Computed values

amorphous InGaZnO4, Ga atom (bonded to 4 O; 2.66 Å from the defect) at an O vacancy (charge +2; the missing O was bonded to 1 In, 2 Ga and 1 Zn; nearest metals In at 2.3 Å, Zn at 2.3 Å, Ga at 2.4 Å, Ga at 2.7 Å and Ga at 2.9 Å) by r²SCAN (remark: not checked against measurements; a learned potential made the glass; includes a lasting rearrangement of the glass; without the cell's charged background, about 0.2 eV higher per unit of positive charge; with the core hole its sign may differ) -> initial-state Ga 1s binding-energy shift (relative to its element's mean in the defect-free film) 0.13 eV, initial-state Ga 1s binding-energy shift (relative to the same atom without the defect) 0.19 eV